Calculated properties

We ran DFT-r2SCAN on Zr2NbRu5Si2 in P4/mbm and found that its plasma energy is 2.67 eV, its v_F,rms is 3.04 ×10⁵ m/s, its λ × ρ_0 is 22.7 ×10⁻¹⁶ Ω m², its minimum plasma energy ħω_p is 0.71 eV, its largest principal value of ω_p is 4.51 eV and its ρλ along the most favorable axis is 8.19 ×10⁻¹⁶ Ω m².